Computed values

Task: estimate the r²SCAN result for silica (space group P3121) (α-quartz structure, in shear on (01-11) along [2-1-10], other stresses relaxed) (remark: the indices depend on the axes' setting, which may be turned 180° about c from the usual one).
Answer: distance between the Si-O neighbours that the load stretches most (at 17.5% shear strain) 1.631 Å, distance between the Si-O neighbours that the load stretches most (at 21% shear strain) 1.639 Å, distance between the Si-O neighbours that the load stretches most (at 24.5% shear strain) 1.649 Å, distance between the Si-O neighbours that the load stretches most (at 28% shear strain) 1.661 Å, distance between the Si-O neighbours that the load stretches most (at 29.8% shear strain) 1.668 Å and distance between the Si-O neighbours that the load stretches most (at 31.5% shear strain) 1.677 Å